DFT results

When AlBaIn2Mn in P4/mmm, no. 123 is calculated with PET-OMat-S (machine-learned potential), the Voigt–Reuss–Hill shear modulus is 35.51 GPa, the VRH Young's modulus is 85.56 GPa, the C11 is 146.1 GPa, the C12 is -3.46 GPa, the C13 is 2.66 GPa and the C33 is 138.6 GPa.